Simulation summary

## (10-11) rhombohedral Sc2Hf2Zr surface [R-3m], 8.2 Å film
HSE results
work function: 3.6 eV

## (001) orthorhombic Y6Ru5Ag surface [Immm], 7.2 Å film
TASK results
work function: 3.4 eV

## ZrIr2Si, slab model of the (001) surface, about 10 Å thick (on the ordered crystal's own axes)
r²SCAN results
work function: 4.4 eV

## TaCo2NiSi5, (11-20) film, about 8 Å thick (on the ordered crystal's own axes), with Pt for the outermost Co
N12 results
work function: 4.4 eV